pristine RuAl (110) facet, surface Ru atom (bonded to 6 Al and 4 Ru, and to C and O of the adsorbate; 0.1 Å above the adsorbate-free surface's top heavy atom) beside intact adsorbed HCOOH, coverage 1.00 × 10¹⁴ cm⁻² / r²SCAN ΔSCF on r²SCAN+rVV10 geometries (remark: its lab check passed, but had no case like this; at best metastable, as a reacted form is lower) / core-level Ru 3d5/2 binding-energy shift (relative to the substrate's own line): 0.51 eV / initial-state part of the Ru 3d5/2 shift (relative to the substrate's own line): 0.49 eV / final-state (screening) part of the Ru 3d5/2 shift (relative to the substrate's own line): 0.02 eV